{"compound": "AlGaN₂", "space_group": "P3m1", "method": "PBE", "harmonic average of the effective mass of holes over crystal directions [m0]": 0.661}
{"compound": "CuGa₂Al₃O₈", "space_group": "P1", "method": "PBE", "harmonic average of the effective mass of holes over crystal directions [m0]": 5.686}
{"compound": "YAlO3", "space_group": "R3m", "method": "PBEsol", "remark": "doubtful", "harmonic average of the effective mass of holes over crystal directions [m0]": 1.583}
{"compound": "pyrite-type CdSe₂", "space_group": "Pa3̄", "system": "(001) biaxial strain, ε = +1%", "method": "PBE", "harmonic average of the effective mass of holes over crystal directions [m0]": 0.417}